Calculated properties

Q: What does DD-r²SCAN + one-dimensional multiphonon theory with HSE06 coupling give for a vacancy of Ga in zinc-blende GaAs [F-43m] (net spin 3 μB at charge 0 and 2 μB at charge -1) (remark: the spin is unsure; the carrier changes its orbital on the way; from an extrapolated curve; other routes probably dominate; such values missed their lab check badly, and real capture can be far faster)?
A: The direct multiphonon capture cross-section at 300 K (electron capture at charge 0) is 3.1e-24 cm².

Task: estimate the r²SCAN+rVV10 on rev-vdW-DF2 geometries result for an ordered monolayer of the carboxylic acid C7H5F9O2 (R-COOH → RCOO* + ½ H2, R = 1H,1H,2H,2H-perfluorohexyl) on pristine Cu(111) (coverage 3.64 molecules nm⁻², 2 per surface cell) (remark: not checked against measurements).
Answer: reaction energy per molecule (from the uncoated surface and the gas, negative if favourable) -1.33 eV and work function of the uncoated surface 4.93 eV

Task: estimate the r²SCAN result for a Ga atom (neighbours O at 1.84, 1.85 and 1.88 Å; H at 1.54 Å; nearest metal Ga at 3.02 Å; 1.54 Å from the defect) at interstitial H (charge -1; as H on metal; nearest metals Ga at 1.5 Å, Zn at 2.5 Å, In at 2.5 Å, Ga at 3.0 Å and Zn at 3.4 Å) in non-crystalline In–Ga–Zn oxide with [In]:[Ga]:[Zn] = 1:3:2 (remark: such values missed their lab check; a learned potential made the glass; usually not the lowest form at this charge).
Answer: quadrupole coupling C_Q of ⁷¹Ga -23.0 MHz and field-gradient asymmetry η 0.53

Q: What does r²SCAN with a full core hole give for an O atom (of a hydroxyl; neighbours Ga at 2.02 Å (which has 5 O), Zn at 2.07 Å (5 O), In at 2.23 Å (5 O); H at 0.974 Å; 0.97 Å from the defect) at interstitial H (charge +1; as a hydroxyl; nearest metals Zn at 2.6 Å, Ga at 2.7 Å, In at 2.7 Å, Zn at 2.7 Å and Zn at 2.8 Å) in amorphous InGaZnO4 (cooled at 270 K/ps) (1 eV broadening, energy scale calibrated to ZnO's measured peak) (remark: such values missed their lab check; a learned potential made the glass)?
A: The onset of the O K-edge absorption (where the cross-section reaches 0.25 Mb) is 533.86 eV, the centroid of the O K-edge absorption (over 528 to 548 eV) is 539.65 eV, the peak energy of the O K-edge absorption (1st of 3 peaks) is 537.6 eV, the peak energy of the O K-edge absorption (2nd of 3 peaks) is 539.8 eV and the peak energy of the O K-edge absorption (3rd of 3 peaks) is 546.9 eV.

Q: What does DD-r²SCAN give for a Mo dopant on a Hf site in monoclinic HfO₂ [P2₁/c, no. 14] (M_tot = 2 μ_B at q = 0, M_tot = 3 μ_B at q = -1) (remark: such values missed their lab check)?
A: The relaxation energy (charge 0, from the geometry of charge -1) is 1.35 eV, the Huang Rhys factor (charge 0, from the geometry of charge -1) is 32, the effective phonon energy (charge 0, along the 0/-1 configuration coordinate) is 38 meV, the relaxation energy (charge -1, from the geometry of charge 0) is 1.48 eV, the Huang Rhys factor (charge -1, from the geometry of charge 0) is 42 and the effective phonon energy (charge -1, along the 0/-1 configuration coordinate) is 31 meV.

Task: estimate the rev-vdW-DF2//r²SCAN+rVV10 result for the etch step (*O)2SiF2 + HF(g) + H2O(g) → (*O)SiF3 + *OH + H2O(g) (HF breaking the Si-O back bond, with H2O as the proton's relay) on α-quartz SiO₂(0001) with 9.7 OH per nm², all in geminal Si(OH)2 pairs (surface unit cell of 1.44 nm²) (remark: r2SCAN+rVV10 missed its lab check on barriers; a better way to the gas may need less; a higher saddle may lie on the way; a lower path may exist; the saddle covers only a later part of the step).
Answer: overall barrier (largest rise from any state to a later one, desorption included) 1.37 eV

Task: estimate the rev-vdW-DF2//r²SCAN+rVV10 result for MoOCl4 adsorbed on a full inhibitor layer of bis(dimethylamino)dimethylsilane (bound by SiMe2(NMe2)2 → SiC4H12N* + C2H6N*; 1.3 per nm²), less one molecule per cell, on bare W(110) surface (1.48 nm² surface unit cell) (remark: not checked against measurements; its electronic state is in doubt).
Answer: molecular adsorption energy (negative if bound) -5.38 eV

Task: estimate the optB86b-vdW on r²SCAN geometries result for dissolved Rh in Al3Sc [Pm-3m] (rich limits set by the pure elements or spontaneous vacancies, ignoring other compounds) (remark: the same calculation in r2SCAN missed its lab check).
Answer: equilibrium activation energy of diffusion by Al vacancies, from its most stable site (Al-rich) 3.16 eV and equilibrium activation energy of diffusion by Al vacancies, from its most stable site (Sc-rich) 2.52 eV

Q: What does r²SCAN+rVV10 give for the reaction Al* + 3 F* + 3 Ga(NMe2)3(g) → Al vacancy + Al(NMe2)3(g) + 3 GaF(NMe2)2(g) at a top Al atom (originally bonded to 5 F) on α-AlF3(01-12) at its fivefold site (1.92 nm² cell) (remark: this method missed its lab check on which materials etch)?
A: The overall reaction energy per atom removed is 6.67 eV.

Q: What does transition-state theory with Eckart tunneling on ωB97M-V//ωB97X-D3(BJ) give for the gas-phase reaction WCl5 + Si(OH)(OSiH3)3 → W(OH)Cl4 + SiCl(OSiH3)3 (second reactant: a molecular model of a lone silanol; surface modeled: silica) (remark: not checked against measurements; strong spin-orbit coupling is left out)?
A: The log10 of the reaction probability per collision (100 °C, high-pressure limit) is -11.5, the log10 of the reaction probability per collision (200 °C, high-pressure limit) is -10.7, the log10 of the reaction probability per collision (300 °C, high-pressure limit) is -10.2 and the log10 of the reaction probability per collision (400 °C, high-pressure limit) is -9.8.

Task: estimate the rev-vdW-DF2 result for c-C(CHCH₂)CHCHCHCHCH/Ru(10-11).
Answer: shortest bond from adsorbate C to surface Ru 2.12 Å and longest C-C bond length within the adsorbate 1.47 Å

Q: What does HSE give for interstitial H near the interface of amorphous ZrO2 on amorphous Al2O3 (0.6 Å into the amorphous Al2O3 from interface 1, bonded to 1 O at charge +1, bonded to 2 Zr at charge -1) (remark: one site in one model)?
A: The net spin moment (charge state +1) is 0.00 μB, the length of the H atom's shortest bond, to O (charge state +1) is 0.964 Å and the intrinsic atomic orbital (IAO) charge of the H atom (charge state +1) is 0.38 e.